Calculated properties

According to HSE06, Zn12Sn5Si7N24 (P1) has a theoretical SOC-corrected band gap of 3.16 eV.

At the HSE06 level, Gd<sub>12</sub>Ga<sub>4</sub>O<sub>23</sub> (#6) shows a theoretical SOC-corrected band gap of 3.23 eV.

According to r2SCANh, Hf16Ti6IrNbO48 (Cmmm) has a theoretical SOC-corrected band gap of 1.90 eV, a ρ of 8.17 g/cc and an energy relative to competing phases of 61 meV/atom.

At the r2SCANh level, PdTi<sub>15</sub>Sn<sub>4</sub>O<sub>40</sub> (#2) shows a theoretical SOC-corrected band gap of 2.44 eV, a ρ of 5.03 g/cc and an energy relative to competing phases of 34 meV/atom.

According to HSE06, AgSc<sub>15</sub>O<sub>16</sub>(SeO<sub>3</sub>)<sub>8</sub> (#1) has a theoretical SOC-corrected band gap of 2.57 eV.

At the r2SCANh level, PbZn<sub>15</sub>Sn<sub>16</sub>O<sub>48</sub> (#146) shows a theoretical SOC-corrected band gap of 1.64 eV, a ρ of 7.08 g/cc and an energy relative to competing phases of 55 meV/atom.

According to r2SCANh, Tl<sub>4</sub>Sr<sub>8</sub>Nb<sub>11</sub>MoO<sub>39</sub>N (#1) has a theoretical SOC-corrected band gap of 1.97 eV, a ρ of 5.81 g/cc and an energy relative to competing phases of 42 meV/atom.

At the HSEsol level, Cs<sub>20</sub>As<sub>4</sub>PoS<sub>15</sub>F<sub>8</sub> (#8) shows a theoretical SOC-corrected band gap of 2.20 eV, a ρ of 3.68 g/cc and an energy relative to competing phases of 66 meV/atom.

At the r2SCANh level, ScHf<sub>11</sub>N<sub>16</sub> (#3) shows a theoretical SOC-corrected band gap of 2.03 eV, a ρ of 12.31 g/cc and an energy relative to competing phases of 134 meV/atom.

At the HSE06 level, PdHf<sub>7</sub>O<sub>16</sub> (#9) shows a theoretical SOC-corrected band gap of 3.02 eV.

According to HSE06, Pb<sub>3</sub>Hf<sub>5</sub>Si<sub>8</sub>O<sub>32</sub> (#115) has a theoretical SOC-corrected band gap of 3.15 eV.

According to HSE06, NaTlAs<sub>4</sub>O<sub>12</sub> (#12) has a theoretical SOC-corrected band gap of 3.18 eV.

According to r2SCAN, Cs<sub>20</sub>IrAs<sub>3</sub>S<sub>16</sub>F<sub>8</sub> (#8) has a theoretical SOC-corrected band gap of 1.15 eV.

At the HSE06 level, Na3CuTa3NbO12 (R3) shows a theoretical SOC-corrected band gap of 2.28 eV.

At the HSE06 level, scheelite thorium germanate shows a theoretical SOC-corrected band gap of 6.07 eV and an energy relative to competing phases of 18 meV/atom.

According to HSEsol, Cs<sub>23</sub>AlTh<sub>12</sub>Se<sub>36</sub> (#8) has a theoretical SOC-corrected band gap of 2.06 eV, a ρ of 5.45 g/cc and an energy relative to competing phases of 32 meV/atom.

At the HSE06 level, Na<sub>9</sub>TlCl<sub>10</sub> (#65) shows a theoretical SOC-corrected band gap of 2.78 eV.

According to HSE06, Cs<sub>5</sub>Rb<sub>10</sub>Cu<sub>15</sub>SbO<sub>4</sub>(AsO<sub>4</sub>)<sub>9</sub> (#8) has a theoretical SOC-corrected band gap of 3.24 eV.

According to HSE06, Ba<sub>7</sub>PtTi<sub>32</sub>O<sub>72</sub> (#38) has a theoretical SOC-corrected band gap of 3.07 eV.

According to HSEsol, Ag6AuSc5(SeO4)12 (C2/m) has a theoretical SOC-corrected band gap of 2.19 eV, a ρ of 4.28 g/cc and an energy relative to competing phases of 31 meV/atom.

According to r2SCAN, Ca11ZrC24 (P-1) has a theoretical SOC-corrected band gap of 0.08 eV.

At the HSE06 level, AgMg<sub>6</sub>GaSe<sub>8</sub> (#8) shows a theoretical SOC-corrected band gap of 1.88 eV, a ρ of 3.78 g/cc and an energy relative to competing phases of 28 meV/atom.

At the r2SCANh level, Pb4ZrTi3O12 (I4mm) shows a theoretical SOC-corrected band gap of 3.16 eV, a ρ of 7.81 g/cc and an energy relative to competing phases of 19 meV/atom.

At the HSEsol level, Ag31Au(SO4)8Te8 (R3) shows a theoretical SOC-corrected band gap of 1.55 eV, a ρ of 6.76 g/cc and an energy relative to competing phases of -2 meV/atom.

At the HSE06 level, Li<sub>17</sub>Zr<sub>9</sub>N<sub>17</sub> (#160) shows a theoretical SOC-corrected band gap of 1.52 eV.

According to HSE06, TiW<sub>7</sub>Si<sub>13</sub>N<sub>28</sub> (#146) has a theoretical SOC-corrected band gap of 2.33 eV.

According to r2SCANh, TlAg<sub>31</sub>O<sub>16</sub>N<sub>16</sub>S<sub>8</sub> (#1) has a theoretical SOC-corrected band gap of 1.73 eV, a ρ of 6.54 g/cc and an energy relative to competing phases of 410 meV/atom.

At the PBE0 level, CsK<sub>5</sub>B<sub>12</sub>O<sub>20</sub>Br<sub>2</sub> (#6) shows a theoretical SOC-corrected band gap of 6.92 eV and a ρ of 2.88 g/cc.

According to B3LYP, PtSn<sub>12</sub>Ge<sub>11</sub>O<sub>48</sub> (#65) has a theoretical SOC-corrected band gap of 2.66 eV, a ρ of 6.69 g/cc and an energy relative to competing phases of 79 meV/atom.

At the r2SCANh level, Ba<sub>21</sub>W<sub>6</sub>MoO<sub>42</sub> (#148) shows a theoretical SOC-corrected band gap of 3.78 eV, a ρ of 6.69 g/cc and an energy relative to competing phases of 33 meV/atom.

According to r2SCAN+U, Ba<sub>4</sub>Ni<sub>3</sub>Cr(P<sub>2</sub>O<sub>7</sub>)<sub>4</sub> (#1) has a theoretical SOC-corrected band gap of 1.43 eV.

At the r2SCAN+U level, Cs<sub>3</sub>VMo<sub>2</sub>(SO<sub>4</sub>)<sub>6</sub> (#147) shows a theoretical SOC-corrected band gap of 1.73 eV.